Simulation summary

Q: What does RPBE give for defect-free fcc Cu (pulled normal to (551) at 0 K with the lateral lattice held and no shear, in its smallest cell, which allows no slip, tension positive)?
A: The tensile stress at 0% strain is 0.1 GPa, the tensile stress at 3% strain is 4.8 GPa, the tensile stress at 6% strain is 8.5 GPa, the tensile stress at 9% strain is 11.4 GPa, the tensile stress at 12% strain is 13.5 GPa and the tensile stress at 15% strain is 14.7 GPa.

Task: estimate the RPBE result for pristine bcc Mo (pulled normal to (332) at 0 K with the lateral lattice held and no shear, in its smallest cell, which allows no slip, tension positive).
Answer: tensile stress at 0% strain -0.2 GPa, tensile stress at 3% strain 10.1 GPa, tensile stress at 6% strain 18.0 GPa, tensile stress at 9% strain 23.9 GPa, tensile stress at 12% strain 28.6 GPa and tensile stress at 15% strain 32.2 GPa

Task: estimate the DFT-r2SCAN result for the Σ5 (310)[001] symmetric tilt grain boundary in CsCl-type NiAl (pulled along its normal at 0 K with the lateral lattice held, 112-site bicrystal 5.7 Å across at its narrowest with boundaries 13 Å apart, 450 eV cutoff, strain counted from the clean bicrystal's length, tension positive).
Answer: tensile stress at 0% strain -0.1 GPa, tensile stress at 3% strain 6.7 GPa, tensile stress at 6% strain 11.9 GPa, tensile stress at 9% strain 15.9 GPa, tensile stress at 12% strain 19.2 GPa and tensile stress at 15% strain 21.1 GPa